Simulation summary

BiNd$_2$N$_2$ in I4/mmm was studied in r2SCAN+rVV10, where its intraband plasma frequency maximised over crystal directions equals 4.94 eV and its plasma frequency spread Δω$_p$ (max − min) equals 3.25 eV.

Within r2SCAN+D4, PtTe in R$\bar{3}$m is found to have an intraband plasma frequency maximised over crystal directions of 6.66 eV, an electron mean free path–resistivity product λρ_0 of 11.6 10⁻¹⁶ Ω m², a resistivity × electron MFP, best axis of 10.0 10⁻¹⁶ Ω m², a ρλ figure of merit along the least favorable axis of 17.3 10⁻¹⁶ Ω m² and an in-plane averaged ω$_p$ of 6.66 eV.